HSE06 hybrid DFT run on beta-N4Si3 (space group P6_3/m), nearest-neighbor V_N–Hf_Si pair, charge -2, spin 1/2, on the N site with 3 Si at a mean 1.74 Å, about Cs symmetry, nucleus: Si with 3 N at 1.80 to 1.82 Å, 2.62 Å from the atom with the most spin, mean of 2 alike (remark: the isotropic part lacks core polarization) finished: Fermi-contact hyperfine coupling a for silicon-29 = 57.9 MHz, ²⁹Si anisotropic hyperfine parameter b (with A∥ = a + 2b) = -4.62 MHz
DD-PBE0 on HSE06 geometries run on wurtzite GaN, nearest-neighbor Si_Ga–Mn_Ga pair, charge +1, spin 2, about Cs symmetry, nucleus: Si with 4 N at 1.75 to 1.79 Å, part of the defect, 3.2 Å from the atom with the most spin (remark: the isotropic part lacks core polarization) finished: Fermi-contact hyperfine coupling a for silicon-29 = -3.02 MHz, ²⁹Si anisotropic hyperfine parameter b (with A∥ = a + 2b) = -0.45 MHz
r2SCAN on HSE06 geometries run on 4H-CSi, nearest-neighbor Cl_C–As_Si pair, 4H polytype, charge -1, spin 1/2, on the hexagonal site of C and the hexagonal site of Si, about C1 symmetry, nucleus: Si with 4 C at 1.88 to 1.89 Å, 2.67 Å from the atom with the most spin (remark: the isotropic part lacks core polarization) finished: Fermi-contact hyperfine coupling a for silicon-29 = -24.3 MHz, ²⁹Si anisotropic hyperfine parameter b (with A∥ = a + 2b) = -1.23 MHz
r2SCAN on HSE06 geometries run on low quartz (O2Si), nearest-neighbor Na_i–Sn_Si pair, charge 0, spin 1/2, about C1 symmetry, nucleus: Si with 4 O at 1.60 to 1.63 Å, 3.11 Å from the atom with the most spin (remark: the isotropic part lacks core polarization) finished: Fermi-contact hyperfine coupling a for silicon-29 = 8.18 MHz, ²⁹Si anisotropic hyperfine parameter b (with A∥ = a + 2b) = -0.50 MHz